With DFT-r2SCAN, we obtain for Hg2Ti4N3 (space group R-3m) a magnetization M of 0.00 μB/atom.

With r²SCAN+rVV10, we obtain for Zr2CO2 (space group P21/m) a magnetization M of 0.00 μB/atom.

Calculations on Sc2Ta3Ir5 (space group P4/mmm) with DFT-r2SCAN yield a magnetization M of 0.00 μB/atom.

With r²SCAN+rVV10, we obtain for Zr2S5 (space group P21/m) a magnetization M of 0.00 μB/atom.

With rev-vdW-DF2, we obtain for NbOBr2F (space group Imm2) a magnetization M of 0.00 μB/atom.

With r²SCAN+rVV10, we obtain for SiSb4 (space group P2/c) a magnetization M of 0.00 μB/atom.

With DFT-r2SCAN, we obtain for zinc zirconium oxide (Zn2ZrO4) (space group Cc) a magnetization M of 0.00 μB/atom.

Calculations on strontium zinc iodide (Sr2ZnI6) (space group C2/m) with DFT-r2SCAN yield a magnetization M of 0.00 μB/atom.

With DFT-r2SCAN, we obtain for potassium scandium titanium telluride (K4ScTi3Te8) (space group R-3m) (remark: the magnetic order is undecided) a magnetization M of 0.19 μB/atom.

Calculations on palladium indium arsenide (Pd3InAs3) (space group Pc) with r²SCAN+rVV10 yield a magnetization M of 0.00 μB/atom.

With DFT-r2SCAN, we obtain for La3Mg4Sb5O21 (space group P1) a magnetization M of 0.00 μB/atom.

With r²SCAN+rVV10, we obtain for Rb2Sr2Au3Bi intermetallic (space group R-3m) a magnetization M of 0.00 μB/atom.

Calculations on MnVO3 (space group P-1) with r²SCAN+U yield a magnetization M of 0.00 μB/atom.

With DFT-r2SCAN, we obtain for strontium bismuth nickel selenide (SrBi2NiSe5) (space group Cmcm) a magnetization M of 0.00 μB/atom.

With DFT-PBEsol, we obtain for CaSc2Si2 (space group Cmce) (remark: the magnetic order is undecided) a magnetization M of 0.02 μB/atom.

Calculations on BaCaSn2Sb4 (space group I4/mmm) with DFT-r2SCAN yield a magnetization M of 0.00 μB/atom.